Sc6In3PN2 [C2/m]
functional: HSE06
density of states within about 0.4 eV of the Fermi level: 0.324 states/eV per atom
shear modulus (Hill average): 60.28 GPa
Young's modulus (Hill average): 149.1 GPa
highest zone-centre vibration of the computed cell: 451.5 cm⁻¹
energy of mixing from Sc2InN and Sc2InP in the R-3m structure: 31.27 meV/atom
Poisson's ratio (Hill average): 0.237